Simulation summary

LDA gives tetragonal tungsten disilicide a heat of formation of -0.4 eV/atom. When it is measured, the formation enthalpy is -0.317 eV/atom.
PBE+D3(BJ) gives Ga2NAs (R3m) a density of electronic states g(E) within roughly 0.2 eV on either side of the Fermi level of 0.190 states/eV per atom.
r²SCAN+D3(BJ) predicts that the (100) surface of AlGaN2 (P-4m2) (14.1 Å film) has an E_surf of 2.5 J m⁻².
PBE+D3 gives the (11-20) surface of Si3GeSn2 (P3m1) (6.2 Å film, hydrogen-capped) an E_vac − E_VBM of 4.8 eV.
LDA gives a neutral Te vacancy (site 1 of 2) in Cd6S3SeTe2 (P3m1) (36-atom cell) a mean outward displacement of first-shell atoms from the defect site of -0.431 Å and a largest atomic shift in the host crystal of 0.715 Å.
PBE predicts that a Sc2In2AlN5(010) slab (Imm2) (9.2 Å film) has an E_vac − E_CBM of 3.2 eV.
r2SCAN predicts that a wurtzite mercury selenide(11-20) slab (10.9 Å film) has an E_vac − E_CBM of 4.8 eV.
PBEsol gives a CdZn2Te3(100) slab (I-4m2) (8.8 Å film) an E_vac − E_VBM of 5.2 eV.
revPBE predicts that Si3Ge3N8 (R-3m) has a CBM effective mass of 0.33 m_0.
PBE+D3 predicts that a sheet of Sn3S2Se4 has a calculated energy gap of 1.0 eV.
r²SCAN+D3(BJ) gives the Br_{Cl} defect in beta-zirconium nitride chloride (1 in 8) a unit-cell edge length a of 3.608 Å, a unit-cell parameter c of 27.87 Å, a mean distance between the dopant and its 6 nearest neighbours of 3.036 Å and a volume change per atom of 1.377 %.
PBEsol gives the neutral V_{Ti} defect (site 1 of 2) in strontium titanate (SrTiO3) (P63/mmc) (30-atom cell) a calculated widest gap in the density of states around EF of 2.419 eV and a calculated HOMO-LUMO energy gap ΔEHL of 0.000 eV. In the lab, undoped SrTiO3 (perovskite) shows a band gap of 3.2 eV (indirect, approximate).